Simulation summary

Crystal  Space group  Case  Method  Remark  Result
Cs15Na5CoMo9O40  P1  -  r2SCAN+U  -  ΔEf -2.08 eV atom⁻¹
LiMg2Al2PTe4  P21  -  r2SCAN  -  ΔEf -0.87 eV atom⁻¹
TiSi₂O₆  P1̄  -  r2SCAN  -  calculated density 2.93 g cm⁻³; decomposition energy (negative if stable) 27 meV atom⁻¹; cohesive energy (E_coh) 6.55 eV atom⁻¹
lanthanum ruthenium aluminum silicide LaRuAl₄Si₂  P4/mmm  -  r2SCAN  -  atomic volume 18.2 Å³/atom
Ni2IrPt  P4/mmm  (102) surface  r2SCAN  -  Ead of F using r²SCAN -0.13 eV
intermetallic Sr₅In₃  I4/mcm  (001)-oriented surface  r2SCAN  -  adsorption energy of intact N₂ (r²SCAN) -1.92 eV
LiGa₂AsS₂  I4̄m2  -  r2SCAN+rVV10  -  net magnetic moment μ 0.00 μB per atom
GdAg₁₂Cd₁₁ZnGa₁₁Te₃₆  Cm  -  r2SCAN+rVV10  -  atomic volume 31.9 Å³/atom
FeOF  Pnma  -  r2SCAN+U  -  modulus of rigidity 46 GPa; Young's modulus E 122 GPa
actinium iron silicide AcFe₉Si₄  R3̄m  -  r2SCAN  -  atomic volume 13.7 Å³/atom
cesium bismuth tantalum oxide Cs₃Bi₂Ta₃O₁₂  C2/m  -  r2SCAN+rVV10  -  compression modulus 50 GPa
promethium oxide  P3̄m1  -  r2SCAN  -  atomic volume 15.0 Å³/atom
Cs3PS4  Pnma  -  r2SCAN  -  calculated density 3.39 g cm⁻³; decomposition energy (negative if stable) -79 meV atom⁻¹; cohesive energy (E_coh) 3.38 eV atom⁻¹
SrLa₃Cr₂Ru₂O₁₂  P1  -  r2SCANh  -  largest site-resolved magnetic moment 2.36 μ_B; magnetization 0.15 T
copper scandium oxide Cu₃ScO₆  Ia3̄  -  r2SCAN+U  -  compression modulus 52 GPa
LiBiTiO4  P2/c  -  r2SCAN+rVV10  or more  effective electron mass mn* in the direction of largest mass 50 mₑ; maximum eigenvalue of the hole effective-mass tensor 50 mₑ
ScGaS3  Cmc21  -  r2SCAN  -  net magnetic moment μ 0.00 μB per atom
intermetallic Ba₂RhPd  P3̄m1  -  r2SCAN  -  modulus of rigidity 14 GPa; Young's modulus E 39 GPa
intermetallic Nd₂NiIn  Cmcm  (010)-oriented surface  r2SCAN  on (010), with the saddle 0.65 eV below the gas  activation barrier Ea for dissociative adsorption of N₂(g) calculated with the r2SCAN functional 0.00 eV
intermetallic Nd₅Er₉Pt₆  Cm  -  r2SCAN  -  compression modulus 61 GPa
VMo9As8  P4/m  -  PBEsol  -  compression modulus 164 GPa
Fe3AlSi2  P6/mmm  -  r2SCAN  -  net magnetic moment μ 0.00 μB per atom
NaLi₂Sc₄Mo₅Co₂  P4/mmm  -  r2SCAN  the magnetic order is undecided  largest site-resolved magnetic moment 1.24 μ_B; magnetization 0.03 T; Fermi-level spin polarization magnitude 3 %; ferromagnetic stabilization energy relative to the lowest competing magnetic order 0.6 meV per magnetic atom
zirconium titanium oxide ZrTi₁₅O₃₂  I4̄m2  -  r2SCAN  -  atomic volume 11.6 Å³/atom